Computed values

Formula, System, Functional, Remark, Result
"wz-AlN:Sr,Ge with 8.33% Sr and 8.33% Ge as percentages of all cation sites", "no applied stress, one SQS realization with cell contents Al40Sr4Ge4N48, uniformly poled (one domain)", r²SCAN+rVV10, not checked against measurements, elastic constant C11 332 GPa; elastic constant C12 127 GPa; elastic constant C13 106 GPa; elastic constant C33 331 GPa; elastic constant C44 97 GPa
SiO2 in non-crystalline form, "reaction Si-O + NH3 → Si-NH2 + H-O of one molecule with one Si-O bond, one site selected for a low-lying transition state and product, d(Si–O) = 1.65 Å, ∠Si–O–Si = 157°, attacked Si with 4 O neighbors, leaving O with 2 Si", transition-state theory on r²SCAN+rVV10, not checked against measurements; a learned potential made the glass; no tunnelling or back reaction, "log10 of the prefactor in s⁻¹ (including the zero-point term, 900 °C) 13.3"